[RPBE+D4] substitutional Co on a Si site at the C54 TiSi2(001)/bilayer graphene coincidence interface, 0.59 nm² of interface per solute atom, supercell of 1:4 surface unit cells, rotated 0.1°, graphene strain -2.8% and -3.4%, cell setting with a shortest and c longest (remark: not checked against measurements; an idealized interface, with no sites tried inside the graphene): impurity segregation energy at the most favourable site with respect to a substitutional lattice site in bulk TiSi2 (negative = exothermic) = -2.47 eV